BaCdSnO4 (Pmc21, orthorhombic) by r2SCAN+D3(BJ) (remark: doubtful: it includes the strain energy of another functional's geometry) -> ΔHf -2.0 eV atom⁻¹
Ni4Cu3 (R3, rhombohedral) by GGA-PBEsol -> volume per atom 11 Å3/atom
GeSiO4 (Cc, monoclinic) by GGA-PBEsol (remark: without LO-TO splitting) -> highest Γ-point phonon frequency 1126 cm-1
CuAu-type CuInSe2, +1.5% biaxial strain in the (001) plane by r²SCAN -> κl,avg (300 K) 7.503 W m⁻¹ K⁻¹, 300 K lattice thermal conductivity (LTC) transverse to the c axis 7.837 W m⁻¹ K⁻¹, lattice thermal conductivity parallel to c (300 K) 6.836 W m⁻¹ K⁻¹, direction-averaged lattice contribution to the thermal conductivity at room temperature with every element isotopically pure 7.555 W m⁻¹ K⁻¹ [experimental value: unstrained CuInSe2 (I-42d): thermal conductivity 0.086 W/(cm K) (273 K); unstrained CuInSe2 (chalcopyrite, I-42d): thermal conductivity 0.086 W/(cm K), or 8.6 W/(m K), thermal conductivity 3.7 W/(m K) (300 K)]